Simulation summary

According to r2SCAN meta-GGA, a Zn atom (bonded to 5 O; to 3 O without the defect; 2.40 Å from the defect) at an O vacancy (charge +2; the missing O was bonded to 1 In, 1 Ga and 1 Zn; nearest metals Zn at 2.4 Å, In at 2.5 Å, Ga at 2.8 Å, Zn at 3.1 Å and Zn at 3.3 Å) in amorphous indium gallium zinc oxide with an atomic ratio of In:Ga:Zn = 1:3:2 (remark: not checked against measurements; a learned potential made the glass; without the cell's charged background, about 0.2 eV higher per unit of positive charge; with the core hole its sign may differ) has an initial-state contribution to the Zn 1s binding energy shift from the average over Zn atoms in the defect-free film of 0.38 eV and a defect-induced initial-state shift in the Zn 1s binding energy of the same atom of -0.28 eV.
At the r2SCAN meta-GGA level, a Zn atom (bonded to 5 O; 4.00 Å from the defect) at interstitial H (charge -1; as H on metal; nearest metals In at 2.0 Å, In at 2.0 Å, Zn at 2.4 Å, Zn at 2.9 Å and In at 3.1 Å) in underdense amorphous InGaZnO4 of density 5.53 g/cm³ (remark: not checked against measurements; a learned potential made the glass; usually not the lowest form at this charge; without the cell's charged background, about 0.2 eV higher per unit of positive charge; with the core hole its sign may differ) shows an initial-state contribution to the Zn 1s binding energy shift from the average over Zn atoms in the defect-free film of 0.00 eV and a defect-induced initial-state shift in the Zn 1s binding energy of the same atom of 0.00 eV.
At the r2SCAN meta-GGA level, a Zn atom (bonded to 4 O; 3.45 Å from the defect) at an O vacancy (charge 0; the missing O was bonded to 1 Ga and 3 Zn; nearest metals Zn at 1.5 Å, Ga at 1.6 Å, Zn at 2.2 Å, Zn at 2.6 Å and Zn at 2.8 Å) in amorphous In-Ga-Zn oxide (In:Ga:Zn = 1:1:4) (remark: not checked against measurements; a learned potential made the glass; includes a lasting rearrangement of the glass; with the core hole its sign may differ) shows an initial-state contribution to the Zn 1s binding energy shift from the average over Zn atoms in the defect-free film of 0.03 eV and a defect-induced initial-state shift in the Zn 1s binding energy of the same atom of 0.21 eV.
According to r2SCAN meta-GGA, a Zn atom (bonded to 4 O; 2.90 Å from the defect) at an O vacancy (charge +2; the missing O was bonded to 3 In; nearest metals In at 2.3 Å, In at 2.6 Å, In at 2.6 Å, Zn at 2.9 Å and In at 2.9 Å) in amorphous indium gallium zinc oxide with an atomic ratio of In:Ga:Zn = 5:1:3 (remark: not checked against measurements; a learned potential made the glass; without the cell's charged background, about 0.2 eV higher per unit of positive charge; with the core hole its sign may differ) has an initial-state contribution to the Zn 1s binding energy shift from the average over Zn atoms in the defect-free film of 0.42 eV and a defect-induced initial-state shift in the Zn 1s binding energy of the same atom of 0.36 eV.
According to r2SCAN meta-GGA, a Zn atom (bonded to 4 O; to 5 O without the defect; 2.08 Å from the defect) at an O vacancy (charge 0; the missing O was bonded to 2 In and 1 Zn; nearest metals In at 2.0 Å, Zn at 2.1 Å, In at 2.6 Å, In at 2.7 Å and Ga at 3.4 Å) in amorphous indium gallium zinc oxide with an atomic ratio of In:Ga:Zn = 3:1:1 (remark: not checked against measurements; a learned potential made the glass; it may ionize in a larger cell; with the core hole its sign may differ) has an initial-state contribution to the Zn 1s binding energy shift from the average over Zn atoms in the defect-free film of 0.71 eV and a defect-induced initial-state shift in the Zn 1s binding energy of the same atom of 0.51 eV.
At the r2SCAN meta-GGA level, a Zn atom (with a share of the trapped electrons; neighbours O at 1.91, 1.97 and 2.32 Å; nearest metal Zn at 2.48 Å; 4.25 Å from the defect) at interstitial H (charge -1; as a hydroxyl; nearest metals Zn at 2.4 Å, Zn at 2.5 Å, In at 2.6 Å, Zn at 2.7 Å and In at 2.9 Å) in amorphous In-Zn-O with In:Zn = 1:5 (remark: not checked against measurements; a learned potential made the glass; it may ionize in a larger cell; metals trap two of the electrons, and in HSE06 such forms are almost never as stable as charge +1; without the cell's charged background, about 0.2 eV higher per unit of positive charge; with the core hole its sign may differ) shows an initial-state contribution to the Zn 1s binding energy shift from the average over Zn atoms in the defect-free film of 0.60 eV and a defect-induced initial-state shift in the Zn 1s binding energy of the same atom of 0.73 eV.
According to r2SCAN meta-GGA, a Zn atom (bonded to 4 O; 3.34 Å from the defect) at an O vacancy (charge 0; the missing O was bonded to 3 Ga; nearest metals Ga at 1.6 Å, Ga at 1.7 Å, Ga at 2.4 Å, Ga at 2.8 Å and Ga at 3.2 Å) in amorphous indium gallium zinc oxide with an atomic ratio of In:Ga:Zn = 1:4:1 (remark: not checked against measurements; a learned potential made the glass; with the core hole its sign may differ) has an initial-state contribution to the Zn 1s binding energy shift from the average over Zn atoms in the defect-free film of 0.24 eV and a defect-induced initial-state shift in the Zn 1s binding energy of the same atom of 0.02 eV.
According to r2SCAN meta-GGA, a Zn atom (bonded to 3 O; 3.65 Å from the defect) at interstitial H (charge +1; as a hydroxyl; nearest metals In at 2.6 Å, Zn at 2.7 Å, In at 2.7 Å, In at 2.7 Å and In at 2.8 Å) in amorphous indium gallium zinc oxide with an atomic ratio of In:Ga:Zn = 2:1:2 (remark: not checked against measurements; a learned potential made the glass; without the cell's charged background, about 0.2 eV higher per unit of positive charge; with the core hole its sign may differ) has an initial-state contribution to the Zn 1s binding energy shift from the average over Zn atoms in the defect-free film of 0.30 eV and a defect-induced initial-state shift in the Zn 1s binding energy of the same atom of 0.05 eV.
At the r2SCAN meta-GGA level, a Zn atom (bonded to 4 O; 3.80 Å from the defect) at interstitial H (charge +1; as a hydroxyl; nearest metals Zn at 2.5 Å, Zn at 2.5 Å, Zn at 2.6 Å, Zn at 2.6 Å and Zn at 2.6 Å) in amorphous In-Zn oxide (In:Zn = 1:3) (remark: not checked against measurements; a learned potential made the glass; includes a lasting rearrangement of the glass; without the cell's charged background, about 0.2 eV higher per unit of positive charge; with the core hole its sign may differ) shows an initial-state contribution to the Zn 1s binding energy shift from the average over Zn atoms in the defect-free film of 0.12 eV and a defect-induced initial-state shift in the Zn 1s binding energy of the same atom of 0.33 eV.
At the r2SCAN meta-GGA level, a Zn atom (neighbours O at 1.97, 1.98 and 2.17 Å; H at 1.53 Å; nearest metal Zn at 2.83 Å; 1.53 Å from the defect) at interstitial H (charge -1; as H on metal; nearest metals Zn at 1.5 Å, In at 2.0 Å, In at 3.3 Å, Zn at 3.6 Å and In at 3.7 Å) in amorphous In-Ga-Zn oxide (In:Ga:Zn = 1:1:2) (remark: not checked against measurements; a learned potential made the glass; usually not the lowest form at this charge; includes a lasting rearrangement of the glass; without the cell's charged background, about 0.2 eV higher per unit of positive charge; with the core hole its sign may differ) shows an initial-state contribution to the Zn 1s binding energy shift from the average over Zn atoms in the defect-free film of 0.81 eV and a defect-induced initial-state shift in the Zn 1s binding energy of the same atom of 0.24 eV.
At the r2SCAN meta-GGA level, a Zn atom (bonded to 4 O; 2.63 Å from the defect) at interstitial H (charge +1; as a hydroxyl; nearest metals Zn at 2.6 Å, In at 2.7 Å, Zn at 2.8 Å, In at 2.9 Å and In at 3.2 Å) in amorphous In-Zn-O with In:Zn = 5:1 (remark: not checked against measurements; a learned potential made the glass; without the cell's charged background, about 0.2 eV higher per unit of positive charge; with the core hole its sign may differ) shows an initial-state contribution to the Zn 1s binding energy shift from the average over Zn atoms in the defect-free film of 0.33 eV and a defect-induced initial-state shift in the Zn 1s binding energy of the same atom of 0.36 eV.
According to r2SCAN meta-GGA, a Zn atom (bonded to 4 O; 3.75 Å from the defect) at interstitial H (charge -1; as a hydroxyl; nearest metals Zn at 2.5 Å, Zn at 2.7 Å, Zn at 2.8 Å, Ga at 2.9 Å and Ga at 3.0 Å) in amorphous Ga-Zn-O with Ga:Zn = 1:2 (remark: not checked against measurements; a learned potential made the glass; it may ionize in a larger cell; metals trap two of the electrons, and in HSE06 such forms are almost never as stable as charge +1; without the cell's charged background, about 0.2 eV higher per unit of positive charge; with the core hole its sign may differ) has an initial-state contribution to the Zn 1s binding energy shift from the average over Zn atoms in the defect-free film of 0.00 eV and a defect-induced initial-state shift in the Zn 1s binding energy of the same atom of 0.03 eV.